First-principles data

[PBEsol on r²SCAN+rVV10 geometries] BaTiO₃ in the perovskite structure with 1 Al and 1 F substituting for Ti and O, respectively, per 8 f.u., lowest arrangement found, stress-free, space group Cm, pseudocubic axes a ≤ b ≤ c (remark: not checked against measurements): average a-axis dynamical effective charge of fluorine = -1.52 e, mean fluorine dynamical effective charge along the b axis = -1.52 e, mean F Born charge Z* parallel to the c axis = -1.93 e
[PBEsol on r²SCAN+rVV10 geometries] SrTiO₃ in the perovskite structure with 1 Ga and 1 F substituting for Ti and O, respectively, per 4 f.u., lowest arrangement found, stress-free, space group Pm, pseudocubic axes a ≤ b ≤ c (remark: not checked against measurements): average a-axis dynamical effective charge of fluorine = -1.23 e, mean fluorine dynamical effective charge along the b axis = -1.47 e, mean F Born charge Z* parallel to the c axis = -2.24 e
[PBEsol on r²SCAN+rVV10 geometries] SrTiO₃ in the perovskite structure with 1 Y and 1 F substituting for Ti and O, respectively, per 8 f.u., lowest arrangement found, stress-free, space group P1, pseudocubic axes a ≤ b ≤ c (remark: not checked against measurements): average a-axis dynamical effective charge of fluorine = -1.32 e, mean fluorine dynamical effective charge along the b axis = -1.30 e, mean F Born charge Z* parallel to the c axis = -2.40 e